1. Al3Ca2Ge (20-1) surface [Cm]: r2SCAN meta-GGA surface energy 0.65 J/m²
2. Mg3PON3 [Pmn21], (010) surface: r2SCAN+rVV10 surface energy 1.76 J/m²
3. L10 PtNi (100) surface [P4/mmm]: r2SCAN meta-GGA surface energy 2.26 J/m²
4. Rh3Mg (010) surface [Imm2]: r2SCAN meta-GGA surface energy 2.06 J/m²
5. Mo17RuN36 (10-1) surface [Cm]: r2SCAN meta-GGA (remark: may be polar) surface energy 2.13 J/m²
6. Bi2K3I6Br3 (01-12) surface [P-3m1]: r2SCAN+rVV10 (remark: perhaps lowered by a distortion) surface energy 0.13 J/m²
7. VBi3O7 (010) surface [P-1]: r2SCAN meta-GGA (remark: perhaps lowered by a distortion) surface energy 0.41 J/m²
8. scheelite-type MoBaO4 (112) surface: r2SCAN meta-GGA surface energy 0.50 J/m²
9. Ge3Si13 (013) surface [P1]: r2SCAN meta-GGA (remark: may be polar) surface energy 1.57 J/m²
10. MgAg2Te2 (0001) surface [P-3m1]: r2SCAN+rVV10 surface energy 0.49 J/m²
11. BiGdCaBaO6 (-112) surface [P-1]: r2SCAN meta-GGA surface energy 0.98 J/m²
12. dimorphite (As4S3), (101)-oriented surface: r2SCAN+rVV10 surface energy 0.15 J/m²
13. MoW6 (32-51) surface [R-3]: r2SCAN meta-GGA surface energy 3.72 J/m²
14. Al3Nb2 (100) surface [Fdd2]: r2SCAN meta-GGA surface energy 1.83 J/m²
15. Ga3ZnTi5 (0001) surface [P63/mcm]: r2SCAN meta-GGA surface energy 1.90 J/m²
16. MnZnSi2O6 (110) surface [C2/c]: r2SCAN meta-GGA surface energy 0.88 J/m²